MS-B86bl gives Sn2Ge2SSe2Te [Pmm2] (remark: doubtful: it includes the strain energy of another functional's geometry) an energy of formation of -0.16 eV per atom.